We ran DFT (r2SCAN) on cerium protactinium uranium nitride (Ce4Pa3UN8) (R-3m) and found that its abs(m_spin) on Ce (SOC) is 0.60 Bohr magnetons, its abs(m_spin) on U (SOC) is 0.75 Bohr magnetons and its total spin moment (SOC included) is 0.67 μB per formula unit.